DFT results

compound  space group  functional  average volume per atom [Å^3/atom]
Cd3HgS3Te  R3m  vdW-DF  29.5
KLiZnTe<sub>2</sub>  P3m1, trigonal  HSE06  29.7